Formula; Functional; Remark; Adatom-surface atom exchange rate per path at 25 °C [s⁻¹]; Adatom-surface atom exchange rate per path at 100 °C [s⁻¹]; Adatom-surface atom exchange rate per path at 250 °C [s⁻¹]; Adatom-surface atom exchange rate per path at 400 °C [s⁻¹]
single Co adatom on the Al_0.75Ge_0.25 top layer of Al(111); transition-state theory on r²SCAN+rVV10; "not checked against measurements; the adatom is metastable, as it's lower once it enters or rearranges the surface; functionals disagree on its spin; the added element's arrangement is assumed; the prefactor is assumed, and may be tenfold off; only a scale, as the barrier is under 3 kT"; 1.4e+12; 1.9e+12; 2.6e+12; 3.2e+12